post-reactive complex in the gas-phase reaction of InHF₂ with H₂ to give InH₂F and HF, total electron spin 0 by ωB97M-V//ωB97X-D3(BJ) (remark: not checked against measurements) -> H(298 K) − ΣH(free reactants, 298 K) -21.7 kJ/mol
reactant complex (RC) for the ligand-exchange reaction SiH₃N(CH₃)₂ + SnCl₄ → SiH₂ClN(CH₃)₂ + SnHCl₃ in the gas phase, total electron spin 0 by ωB97M-V//ωB97X-D3(BJ) (remark: not checked against measurements) -> H(298 K) − ΣH(free reactants, 298 K) -48.0 kJ/mol
intermediate of the gas-phase ligand exchange Mo(CH2CHCH2)Cp(CO)2 + TiCl4 → MoCpCl(CO)2 + Ti(CH2CHCH2)Cl3, spin singlet, original and newly formed bonds coexisting by PW6B95-D3(BJ)//ωB97X-D3(BJ) (remark: not checked against measurements) -> H(298 K) − ΣH(free reactants, 298 K) 50.8 kJ/mol
the reactant complex of the gas-phase abstraction Hf(CH3O)4 + OH → Hf(CH3O)3(HCHO) + H2O, doublet by r²SCAN-D4//ωB97X-D3(BJ) (remark: not checked against measurements) -> H(298 K) − ΣH(free reactants, 298 K) -107.8 kJ/mol
the reactant complex of the gas-phase ligand exchange MoHCp(CO)3 + AlCl3 → MoCpCl(CO)3 + AlHCl2, singlet by r²SCAN-D4//ωB97X-D3(BJ) (remark: not checked against measurements) -> H(298 K) − ΣH(free reactants, 298 K) -62.1 kJ/mol
reactant complex of the gas-phase ligand exchange Ti(N(CH3)2)2Cl2 + BH3 → TiH(N(CH3)2)2Cl + BH2Cl, total electron spin 0 by PBE0-D3(BJ)//ωB97X-D3(BJ) (remark: not checked against measurements) -> H(298 K) − ΣH(free reactants, 298 K) -40.6 kJ/mol
reactant complex (RC) of the protolysis Sn(OH)Cl(g) + H₂O(g) → Sn(OH)₂(g) + HCl(g), total electron spin 0 by PW6B95-D3(BJ)//ωB97X-D3(BJ) (remark: not checked against measurements) -> H(298 K) − ΣH(free reactants, 298 K) -50.5 kJ/mol
product complex of the gas-phase ligand exchange Cu(iPr-amd) + SiCl4 → CuCl + SiCl3N(C(CH3)(NCH(CH3)2))(CH(CH3)2), singlet; iPr-amd: N,N'-diisopropylacetamidinate by PBE0-D3(BJ)//ωB97X-D3(BJ) (remark: not checked against measurements) -> H(298 K) − ΣH(free reactants, 298 K) -206.6 kJ/mol
reactant complex (RC) of the protolysis In(CH₃O)₂(CH₃)(g) + CH₃OH(g) → In(CH₃O)₃(g) + CH₄(g), total electron spin 0 by ωB97M-V//ωB97X-D3(BJ) (remark: not checked against measurements) -> H(298 K) − ΣH(free reactants, 298 K) -74.4 kJ/mol
intermediate of the gas-phase reaction Ru(C2H5)Cp(CO)2 + Si(NH2)(OSiH3)3 → Ru(NHSi(OSiH3)3)Cp(CO)2 + C2H6, singlet, in which the incoming O or N is bound to a CO's carbon; second reactant: a molecular model of an amino group on oxide; surface modeled: silicon oxynitride by PBE0-D3(BJ)//ωB97X-D3(BJ) (remark: not checked against measurements) -> H(298 K) − ΣH(free reactants, 298 K) 27.9 kJ/mol
product complex of the gas-phase ligand exchange MoH2Cp2 + SiCl4 → MoHCp2Cl + SiHCl3, total electron spin 0 by r²SCAN-D4//ωB97X-D3(BJ) (remark: not checked against measurements) -> H(298 K) − ΣH(free reactants, 298 K) 8.1 kJ/mol
the reactant complex of the gas-phase protolysis MoO2Br2 + CH3CH2OH → MoO2(CH3CH2O)Br + HBr, singlet by ωB97M-V//ωB97X-D3(BJ) (remark: not checked against measurements) -> H(298 K) − ΣH(free reactants, 298 K) -49.7 kJ/mol
the reactant complex of the gas-phase ligand exchange WH2(O)F2 + BH3 → WH3(O)F + BH2F, singlet by PBE0-D3(BJ)//ωB97X-D3(BJ) (remark: not checked against measurements) -> H(298 K) − ΣH(free reactants, 298 K) -106.3 kJ/mol
the reactant complex of the gas-phase oxidative addition Ru(CO)4 + HBr → RuHBr(CO)4, singlet by PW6B95-D3(BJ)//ωB97X-D3(BJ) (remark: not checked against measurements) -> H(298 K) − ΣH(free reactants, 298 K) -24.1 kJ/mol
intermediate of the gas-phase oxidative addition Rh(hfac)(CO) + CH4 → RhH(hfac)(CH3)(CO), singlet, with both the old and the new bonds; hfac: hexafluoroacetylacetonate by PBE0-D3(BJ)//ωB97X-D3(BJ) (remark: not checked against measurements) -> H(298 K) − ΣH(free reactants, 298 K) -67.4 kJ/mol
product complex of the gas-phase protolysis Ni(CH2CHCH2)Cp + HBr → NiCpBr + CH3CHCH2, total electron spin 0 by PW6B95-D3(BJ)//ωB97X-D3(BJ) (remark: not checked against measurements) -> H(298 K) − ΣH(free reactants, 298 K) -111.6 kJ/mol
reactant complex of the gas-phase protolysis Ru(acac)2(CO)2 + CH3CH(CH3)OH → Ru(CH3CH(CH3)O)(acac)(CO)2 + Hacac, singlet; Hacac: acetylacetone (enol), acac: acetylacetonate by r²SCAN-D4//ωB97X-D3(BJ) (remark: not checked against measurements) -> H(298 K) − ΣH(free reactants, 298 K) -32.6 kJ/mol
reactant complex (RC) of the protolysis BBr₃(g) + (CH₃)₂NNH₂(g) → BBr₂NHN(CH₃)₂(g) + HBr(g), total electron spin 0 by PW6B95-D3(BJ)//ωB97X-D3(BJ) (remark: not checked against measurements) -> H(298 K) − ΣH(free reactants, 298 K) -135.7 kJ/mol
entrance complex for the Ga(CH₃CH)(C₂H₅)₂ + NH₃ abstraction channel of the gas-phase Ga(C₂H₅)₃ + NH₂ reaction, spin-1/2 state by PW6B95-D3(BJ)//ωB97X-D3(BJ) (remark: not checked against measurements) -> H(298 K) − ΣH(free reactants, 298 K) -123.5 kJ/mol
reactant complex (RC) of the protolysis Ta(CH₃)₃Cl₂(g) + N₂H₄(g) → Ta(NH₂NH)(CH₃)₃Cl(g) + HCl(g), total electron spin 0 by r²SCAN-D4//ωB97X-D3(BJ) (remark: not checked against measurements) -> H(298 K) − ΣH(free reactants, 298 K) -52.9 kJ/mol
product complex of the gas-phase ligand exchange Mo((CH3)3CN)2Cl2 + AlH3 → MoH((CH3)3CN)2Cl + AlH2Cl, total electron spin 0 by ωB97M-V//ωB97X-D3(BJ) (remark: not checked against measurements) -> H(298 K) − ΣH(free reactants, 298 K) -186.5 kJ/mol
an intermediate of the gas-phase silylation Rh(acac)(cod) + SiH2Cl2 → Rh(SiHCl2)(cod) + Hacac, singlet, whose only reacting bonds are the old Rh-O and the new Rh-Si; Hacac: acetylacetone (enol), acac: acetylacetonate, cod: 1,5-cyclooctadiene by r²SCAN-D4//ωB97X-D3(BJ) (remark: not checked against measurements) -> H(298 K) − ΣH(free reactants, 298 K) -27.3 kJ/mol
reactant complex (RC) of the protolysis Ti(OH)₃F(g) + H₂O(g) → Ti(OH)₄(g) + HF(g), total electron spin 0 by r²SCAN-D4//ωB97X-D3(BJ) (remark: not checked against measurements) -> H(298 K) − ΣH(free reactants, 298 K) -39.4 kJ/mol
intermediate local minimum on the gas-phase silylation path from IrCl(CO)₃ + SiH₂Cl₂ to Ir(SiHCl₂)(CO)₃ + HCl, S = 0, its only reacting bonds being the original Ir–Cl and the newly formed Ir–Si by PBE0-D3(BJ)//ωB97X-D3(BJ) (remark: not checked against measurements) -> H(298 K) − ΣH(free reactants, 298 K) -74.1 kJ/mol